crystal  symmetry  system  theory  remark  result
gas-phase dissociative ionization e⁻ + Ge(dmamp) → Ge + dmamp⁺ (rearranged) + 2 e⁻  -  dmamp: 1-dimethylamino-2-methyl-2-propoxo  r²SCAN-D4//ωB97X-D3(BJ)  not checked against measurements; an atom's spin-orbit lowering may be too small  thermodynamic threshold energy at 0 K 9.10 eV
gaseous TeMeBr⁺  -  doublet, cation of: bromo(methyl)tellurium  ωB97X-D3(BJ)  -  ZPE correction 1.022 eV; harmonic wavenumber of the lowest-frequency vibration 108 cm⁻¹; highest normal-mode frequency (harmonic) 3194 cm⁻¹
an isolated pair of neutral C and Ru atoms  -  lowest electronic state found, head-on collision, by centre-of-mass energy  scalar-relativistic r²SCAN  not checked against measurements  closest-approach distance at 1000 eV 0.4029 Å; closest-approach distance at 3000 eV 0.2598 Å
OH-terminated amorphous SiO₂ (4.1 OH nm⁻²)  -  tricarbonyl(2,3-dimethylbutadiene)ruthenium adsorbed on a full inhibitor layer of acetic acid (bound by AcOH + OH* → C2H3O2* + H2O; 3.4 per nm²), in-plane cell area 1.45 nm²  transition-state theory on optB88-vdW//r²SCAN+rVV10  not checked against measurements; one patch of a glass that a learned potential made; the slab has a lower form; with estimated vibrations  molecular desorption activation energy from the local Arrhenius slope at 250 °C 0.85 eV; 150 °C rate constant for desorption as the intact molecule, as log10(k/s⁻¹) 8.3; 250 °C rate constant for desorption as the intact molecule, as log10(k/s⁻¹) 10.2; 350 °C rate constant for desorption as the intact molecule, as log10(k/s⁻¹) 11.5
Sc-doped wurtzite AlN with Sc on 16.7% of cation sites  -  (0001) film, biaxial strain ε = -2%, one Al₄₀Sc₈N₄₈ quasirandom cell, no domain walls  PBEsol  not checked against measurements  elastic stiffness C11 354 GPa; elastic stiffness C12 163 GPa; elastic stiffness C13 128 GPa; elastic stiffness C33 317 GPa; elastic stiffness C44 89 GPa
neutral Ca atom interacting with a neutral Ni atom in vacuum  -  lowest-lying state found, measured from the free-atom dissociation limit  scalar-relativistic Hartree-Fock  not checked against measurements  interaction potential at an internuclear distance of 1.1 Å 44.64 eV; interaction potential at an internuclear distance of 1.2 Å 29.47 eV; interaction potential at an internuclear distance of 1.3 Å 19.96 eV; interaction potential at an internuclear distance of 1.4 Å 14.17 eV; interaction potential at an internuclear distance of 1.5 Å 10.74 eV; interaction potential at an internuclear distance of 1.6 Å 8.729 eV
threefold-coordinated (sp²) amorphous BN  -  one NH3 molecule, at rest in the lowest-energy site of one cell, centered 2.02 Å from the nearest atom of the pristine glass, shortest contact N–B 1.62 Å  r²SCAN+rVV10  the glass is a bond-switching model; for the intact gas, which may also react with the glass  sum of the net Bader charges of the molecule's atoms 0.02 e; longest intramolecular bond length 1.030 Å; maximum host-atom displacement 0.34 Å; distortion energy of the glass matrix 1.07 eV
amorphous InGaZnO4 of low density (5.53 g/cm³)  -  Ga atom (bonded to 4 O; 3.67 Å from the defect) at an O vacancy (charge 0; the missing O was bonded to 1 In, 2 Ga and 1 Zn; nearest metals Zn at 1.5 Å, Ga at 1.7 Å, Ga at 2.3 Å, In at 2.4 Å and Ga at 3.7 Å)  r2SCAN  not checked against measurements; a learned potential made the glass; with the core hole its sign may differ  Ga 1s binding energy shift in the initial-state approximation, relative to the Ga mean in the pristine film -0.02 eV; initial-state Ga 1s core-level binding energy shift relative to the same atom in the defect-free structure 0.03 eV
initially clean Al(110) after adsorption of 13.3 I atoms per nm²  -  reaction 1/2 I2(g) → I(surface), 0.90 nm² slab cell  r²SCAN+rVV10  this method missed its lab check; a rebuilt layer, which a real surface needn't reach  mean energy of reaction for building up this coverage from zero -1.21 eV; mean differential reaction energy over the coverage step from 8.9 per nm² to this coverage -0.54 eV
an adlayer of atomic N on Si-terminated IrSi(011) (axes b < a < c)  -  1.57 nm² cell  r²SCAN+rVV10//rev-vdW-DF2  not checked against measurements; the surface itself rearranges  E_f per adsorbate at 7.6 nm⁻² (average, referenced to N₂(g)) 0.54 eV
SiC (silicon carbide)  F4̄3m, #216  primary knock-on carbon atom, primary knock-on atom with 4 bonds to Si, initial kinetic energy 20.6 eV, directed along [0.17 -1 0.01], 48° from head-on with a bonded neighbor, aimed 0.7 Å wide of the C atom 4.3 Å ahead, one 184-atom simulation at 0 K  r²SCAN molecular dynamics  -  potential energy relative to the perfect crystal at 269.95 fs 14.19 eV
GaN (gallium nitride)  -  point defect Au_Ga, global-minimum configuration found for each charge state  r2SCAN  not checked against measurements  lowest eigenvalue of the elastic dipole tensor in charge state -1, with the Fermi level at the VBM (positive for lattice expansion) 9.4 eV; middle eigenvalue of the elastic dipole tensor, charge state -1, E_F at the valence band maximum (positive for lattice expansion) 11.1 eV; largest principal value of the elastic dipole tensor in charge state -1 with the Fermi level at the VBM (positive for lattice expansion) 11.1 eV
protolytic elimination of H₂ from AlH(CH₃)₂ + HI to form Al(CH₃)₂I in the gas phase  -  -  ωB97X-D3(BJ)  -  Al–H bond distance (reacting bond, first reactant) 1.59 Å; Mayer bond order of the reacting Al-H bond in the first reactant 0.94; Al partial charge in the first reactant (Hirshfeld scheme) 0.55 e; R_H–I (reacting bond in reactant 2) 1.61 Å; MBO of the reacting H–I bond in reactant 2 0.99
Si(100)-(2×1) with two Cl atoms per dimer, one at each end  -  N atom (in N2, which has no bond to the surface; bonded to N; one of 2 alike) of reacted N2O (split into N2 (with no bond to the surface) and O (on Si)), coverage = 0.85/nm2  PBEsol ΔSCF on r²SCAN+rVV10 geometries  other products may be lower; less sure, as electrons probably drifted into a level that the hole pulls down; a charge-transfer final state, so the main line may lie higher  binding energy E_b of the nitrogen 1s level with respect to the vacuum level of the surface without adsorbates (calibrated to one measured line) 406.76 eV
HfSi₂ (hafnium disilicide)  Cmcm, #63  off-center substitutional O at the Hf site  r2SCAN  -  relaxation volume in a 216-site supercell -1.4 Å3; minimum interatomic distance between the defect atom and Si 1.77 Å; displacement of the O defect atom from its site center 1.49 Å; Q_Bader(O), defect atom -1.78 e
alpha-gallium oxide  R3̄c, #167  point defect Sn_Ga, defect charge +1, conc. 1E20 cm-3, temp. 300 K, relaxation-time approx., w/o free-carrier scattering  PBEsol (partly with r²SCAN force constants) + T-matrix and Boltzmann transport  the same calculation in r2SCAN missed its lab check on dopants that give free carriers; the defect's scattering is probably a little low  frequency up to which the spectral thermal conductivity integrates to 50% of κ_lat 2.5 THz; mean free path below which phonons carry 50% of the heat 64 nm
AlBrCl₂ on Al-terminated Al₃Ti(110)  -  -  rev-vdW-DF2  -  d(Al_ads–Ti_surf), shortest 2.73 Å; shortest Al_ads–Al_surf distance 2.92 Å; d(Cl_ads–Al_surf), shortest 2.37 Å; d_Al–Br of the adsorbed species 2.34 Å; d_Al–Cl of the adsorbed species 2.37 Å
amorphous Ga-Zn oxide (Ga:Zn = 1:1)  -  O atom (bonded to 2 Ga and 1 Zn; 3.14 Å from the defect) at an O vacancy (charge +2; the missing O was bonded to 2 Ga and 2 Zn; nearest metals Ga at 2.5 Å, Zn at 2.6 Å, Zn at 3.0 Å, Ga at 3.1 Å and Zn at 3.1 Å)  LAK on r²SCAN geometries  such values missed their lab check; a learned potential made the glass  ¹⁷O quadrupolar coupling constant C_Q 4.35 MHz
gaseous As(CF3)3⁻  -  doublet, anion of: tris(trifluoromethyl)arsine  ωB97X-D3(BJ)  -  As partial atomic charge (Hirshfeld) -0.07 e; least positive Hirshfeld charge on one trifluoromethyl ligand -0.34 e; most positive Hirshfeld charge on one trifluoromethyl ligand -0.24 e; Hirshfeld ρ_s(As) 0.53; lowest Hirshfeld spin population on one trifluoromethyl ligand 0.03; highest Hirshfeld spin population on one trifluoromethyl ligand 0.22
neutral Ag atom interacting with a neutral In atom in vacuum  -  lowest-lying state found, measured from the free-atom dissociation limit  scalar-relativistic LDA  not checked against measurements  interaction potential at an internuclear distance of 2.4 Å -2.448 eV
gas-phase reaction Al(CH2CHCH2)(CH3)2 → Al(CH3)2 + CH2CHCH2  -  -  r²SCAN-D4//PBE0-D3(BJ)  not checked against measurements  298 K enthalpy of reaction 265.6 kJ/mol
amorphous Al₂O₃ with a surface OH density of 7.2 nm⁻²  -  surface O atom (bonded to H and 2 Al; donating an H bond to O; 2.5 Å below the adsorbate-free surface's top heavy atom) beside intact adsorbed AlCl3, coverage = 0.90/nm2  r²SCAN on r²SCAN+rVV10 geometries  one small patch, and a learned potential made the glass; the surface is metastable, as it has a lower form; a bond of the surface opens  O Bader charge (ground state) -1.59 e; atoms-in-molecules (AIM) charge on O with the core vacancy present and its charge counted -0.94 e
the reaction Rh(CH3)F5* → RhF5* + CH3* on Rh(111)  -  -  harmonic transition-state theory on r²SCAN+rVV10//rev-vdW-DF2  the same calculation in rev-vdW-DF2 missed its lab check on barriers; the energy of spin polarization is rev-vdW-DF2's; may be too high, as its change with spin is borrowed; a much lower path may exist; the slab's lower magnetic state isn't used  log10 of the forward rate constant in s⁻¹ at 200 °C 0.3; log10 of the forward rate constant in s⁻¹ at 300 °C 2.3; log10 of the forward rate constant in s⁻¹ at 400 °C 3.7
β-Si₃N₄(0001) with 6.0 × 10¹⁴ cm⁻² OH and 6.0 × 10¹⁴ cm⁻² NH  -  reaction O-H* + Hf(MeCp)2Me(OMe) → O-Hf(MeCp)2(OMe)* + CH4 (Hf(MeCp)2Me(OMe) = methoxo(methyl)bis(methylcyclopentadienyl)hafnium), 1.50 nm² surface unit cell, gas-phase pressure of 10 Pa  transition-state theory on ωB97M-V//r²SCAN+rVV10  not checked against measurements; the slab has a lower form; with estimated vibrations  k_B T² d ln k_des/dT for the gaseous product at 250 °C 0.15 eV; log10[k_des(product) (s⁻¹)] at 250 °C 11.1